DFT results

## CaCrSi (calcium chromium silicide) [P4/nmm, no. 129], double counting: fixed, bands: r2scan, kelvin: 600
r²SCAN+DMFT at 600 K with a fixed double counting results
magnetic ions' share of the states at the poorer edge of the gap by DMFT, taken as 0 if there is no gap or a wide band sets it: 0.00 %

## CrFe₃B₃ (chromium iron boride) [Pnma, no. 62], double counting: fixed, bands: pbesol, kelvin: 600
PBEsol+DMFT at 600 K with a fixed double counting results
magnetic ions' share of the states at the poorer edge of the gap by DMFT, taken as 0 if there is no gap or a wide band sets it: 0.00 %

## CuMn₃Po₄ [P4/nmm, no. 129], double counting: fixed, kelvin: 600
r²SCAN+DMFT at 600 K with a fixed double counting results
magnetic ions' share of the states at the poorer edge of the gap by DMFT, taken as 0 if there is no gap or a wide band sets it: 0.00 %

## Nb₃Fe₈Zn intermetallic [P3m1, no. 156]
PBEsol+DMFT at 600 K with a fixed double counting results
magnetic ions' share of the states at the poorer edge of the gap by DMFT, taken as 0 if there is no gap or a wide band sets it: 0.00 %

## FeMg₃Ca₄Si₈O₂₄ [P1, no. 1]
PBEsol+DMFT at 600 K results
magnetic ions' share of the states at the poorer edge of the gap by DMFT, taken as 0 if there is no gap or a wide band sets it: 24 %

## FeAg intermetallic [P4/mmm, no. 123], double counting: fixed, bands: pbesol, kelvin: 600
PBEsol+DMFT at 600 K with a fixed double counting results
magnetic ions' share of the states at the poorer edge of the gap by DMFT, taken as 0 if there is no gap or a wide band sets it: 0.00 %
mean lasting moment of the Fe atoms by DMFT: 2.67 μB

## RuCo₉Y₇Ca₃C₁₀ [P2, no. 3], double counting: fixed, bands: r2scan, kelvin: 600
r²SCAN+DMFT at 600 K with a fixed double counting results
magnetic ions' share of the states at the poorer edge of the gap by DMFT, taken as 0 if there is no gap or a wide band sets it: 0.00 %

## Tl₅Pd₁₄CoBH₄ [P4/m, no. 83], double counting: fixed, bands: r2scan, kelvin: 600
r²SCAN+DMFT at 600 K with a fixed double counting results
magnetic ions' share of the states at the poorer edge of the gap by DMFT, taken as 0 if there is no gap or a wide band sets it: 0.00 %

## VFeRuGe [F-43m], double counting: fixed, bands: r2scan, kelvin: 600
r²SCAN+DMFT at 600 K with a fixed double counting results
magnetic ions' share of the states at the poorer edge of the gap by DMFT, taken as 0 if there is no gap or a wide band sets it: 0.00 %

## ThVC₂ (thorium vanadium carbide) [P6₃/mmc, no. 194], double counting: fixed, bands: r2scan, kelvin: 600
r²SCAN+DMFT at 600 K with a fixed double counting results
magnetic ions' share of the states at the poorer edge of the gap by DMFT, taken as 0 if there is no gap or a wide band sets it: 0.00 %

## Y₃VAl₁₂C₁₂ (yttrium vanadium aluminum carbide) [P3̄m1, no. 164], double counting: fixed, bands: r2scan, kelvin: 600
r²SCAN+DMFT at 600 K with a fixed double counting results
magnetic ions' share of the states at the poorer edge of the gap by DMFT, taken as 0 if there is no gap or a wide band sets it: 0.00 %

## BaLaTiNbO6 [Fdd2], double counting: following, bands: pbesol, kelvin: 600
PBEsol+DMFT at 600 K results
magnetic ions' share of the states at the poorer edge of the gap by DMFT, taken as 0 if there is no gap or a wide band sets it: 0.00 %